{"compound": "Cd1 Pb3 S1 Se3", "system": "neutral Pb-on-Cd antisite in a sheet, 32-atom cell", "method": "r2SCAN", "remark": "doubtful", "valence band maximum below the vacuum level [eV]": 4.69}
{"compound": "ordered Cd0.2Zn0.8Te(100)", "space_group": "I-4", "system": "4.9 Å film", "method": "HSE06", "valence band maximum below the vacuum level [eV]": 5.85}
{"compound": "cubic CaZrF6", "space_group": "Fm-3m", "system": "(001) surface, 12.8 Å film", "method": "r2SCAN+D3(BJ)+SOC", "valence band maximum below the vacuum level [eV]": 9.84}
{"compound": "Cs2Al2P2S", "space_group": "C2/m", "system": "(010) surface, 5.9 Å film", "method": "HSE06", "valence band maximum below the vacuum level [eV]": 4.12}
{"compound": "I1 Mg1 O6 Tl1(11-20)", "space_group": "P312", "system": "7.8 Å film", "method": "HSE06", "valence band maximum below the vacuum level [eV]": 8.43}
{"compound": "K1 P1 Se5 Ti1(110)", "space_group": "C2/m", "system": "13.5 Å film", "method": "LDA", "valence band maximum below the vacuum level [eV]": 5.61}
{"compound": "Ga3AlAs4", "space_group": "P3m1", "system": "(11-20) surface, 10.0 Å film", "method": "PBEsol", "valence band maximum below the vacuum level [eV]": 5.21}
{"compound": "S4 Se2 Sn1 W2", "system": "neutral W vacancy (next to 3 S and 3 Se) in a sheet, 27-atom cell", "method": "LAK", "remark": "doubtful", "valence band maximum below the vacuum level [eV]": 5.59}
{"compound": "H2 I1 Na3", "system": "(100) film, about 9 Å thick (on the ordered crystal's own axes), with Ag for the outermost Na", "method": "PBEsol", "valence band maximum below the vacuum level [eV]": 5.37}
{"compound": "BaMnF4", "space_group": "Cmc21", "system": "(010) surface, 7.5 Å film", "method": "r2SCAN", "remark": "not the ground state", "valence band maximum below the vacuum level [eV]": 4.59}
{"compound": "Cl1 F2 Na1 Sn1(110)", "space_group": "P21/m", "system": "10.0 Å film", "method": "vdW-DF3-opt2", "valence band maximum below the vacuum level [eV]": 6.17}
{"compound": "ordered Ga0.6Al0.4P0.8Sb0.2(010)", "space_group": "Imm2", "system": "4.0 Å film", "method": "HISS", "valence band maximum below the vacuum level [eV]": 5.32}
{"compound": "Ag1 O2 Tl1(11-20)", "space_group": "R-3m", "system": "8.6 Å film", "method": "r2SCAN+D4", "valence band maximum below the vacuum level [eV]": 5.32}
{"compound": "HgSnS", "space_group": "P3m1", "system": "(11-20) surface, 5.9 Å film", "method": "HSE12", "valence band maximum below the vacuum level [eV]": 5.13}
{"compound": "Hg1 O2 Sr1", "system": "(11-20) film, about 12 Å thick, with Mg for the outermost Hg", "method": "optB88-vdW", "valence band maximum below the vacuum level [eV]": 4.09}
{"compound": "cation-ordered orthorhombic zinc titanium nitride(010)", "system": "13.0 Å film", "method": "LDA", "valence band maximum below the vacuum level [eV]": 4.77}